Computed values

crystal & case & method & d(Zn–F) of the forming bond [angstrom] & Mayer's bond order for the nascent zinc-fluorine bond \\
\hline
the transition state of the gas-phase ligand exchange In(C2H5)F2 + Zn(C2H5)2 → In(C2H5)2F + Zn(C2H5)F & singlet path & ωB97X-D3(BJ) & 2.41 & 0.12 \\